PhEt adsorbed on Mo(110), PhEt: ethylbenzene by r2SCAN+rVV10//rev-vdW-DF2 (remark: the same calculation in rev-vdW-DF2 missed its lab check on binding energies) => ΔG of adsorption at 200 °C and a pressure of 10 Pa, harmonic adsorbate model -1.64 eV, ΔG of adsorption at 300 °C and a pressure of 10 Pa, harmonic adsorbate model -1.35 eV, ΔG of adsorption at 400 °C and a pressure of 10 Pa, harmonic adsorbate model -1.07 eV